MgAgNaSiO4 [Pc]
functional: r2SCAN
volume: 13 Å^3/atom